Simulation summary

LDA run on SrPdSb2O6 [#146] finished: enthalpy of formation = -1.6 eV/atom
r²SCAN+rVV10 run on SbAlO3 [Cm] (remark: doubtful: it includes the strain energy of another functional's geometry) finished: enthalpy of formation = -2.4 eV/atom
PET-OMAD-S (machine-learned potential) run on Mg4ScSe5 (magnesium scandium selenide) [#139] finished: enthalpy of formation = -1.3 eV/atom
BLYP run on Fe-Sn compound FeSn2 [#70] (remark: doubtful: it includes the strain energy of another functional's geometry) finished: enthalpy of formation = 0.3 eV/atom
r2SCAN run on Sc-Ta-Ru compound ScTaRu [#47] finished: enthalpy of formation = -0.3 eV/atom
PET-OMat-S (machine-learned potential) run on NaIn2TiCl6 (sodium indium titanium chloride) [#148] finished: enthalpy of formation = -1.5 eV/atom
RPA@r²SCAN run on Sr-Ag-Ga compound SrAgGa3 [#107] (remark: doubtful: it includes the strain energy of another functional's geometry) finished: enthalpy of formation = -0.4 eV/atom
TPSS run on CaZrSiGeO7 [#1] (remark: doubtful: it includes the strain energy of another functional's geometry) finished: enthalpy of formation = -2.8 eV/atom